First-principles data

| Formula | Case | Theory | Remark | Mean length of the bonds involved in the stretch [Å] |
|---|---|---|---|---|
| α-cristobalite SiO2(101) slab bearing 4.9 single silanols (≡Si-OH) per square nanometer of surface | band of the Si-H stretch of SiH3 bonded to O (3 modes per cell) at the reacting site after the step O-H* + SiH3(NiPr2) → O-SiH3* + HNiPr2, 1.6 nm² cell | DFT-PBEsol | the product may have lower forms | 1.497 |
| Si(100)-(2×1):H,NH2 (one of each per dimer, NH2 at the same end of every dimer in a row) | band of the Si-N stretch of NH bonded to Mo and Si (mixed with the Mo-N stretch of NH bonded to Mo and Si; motion of the slab's own bonds; one mode per cell) at the reacting site after the step N-H* + MoO2Cl2 → N-MoO2Cl* + HCl, 1.2 nm² cell | rev-vdW-DF2 | the product may have lower forms | 1.786 |
| β-Si3N4(0001) (NH2: 6.0 nm⁻², NH: 6.0 nm⁻²) | band of the N-H stretch of weakly hydrogen-bonded NH bonded to two Si (one mode per cell) at the reacting site before the step N-HfCl3* + NH3 → N-HfCl2(NH2)* + HCl (earlier: HfCl4 binds at N-H and loses Cl as HCl), 1.5 nm² cell | DFT-PBEsol | - | 1.041 |